Computed values

| crystal | space group | functional | average imaginary part of the interband relative permittivity (800–2500 nm) |
|---|---|---|---|
| NdB4 | P4/mbm | r2SCAN | 31 |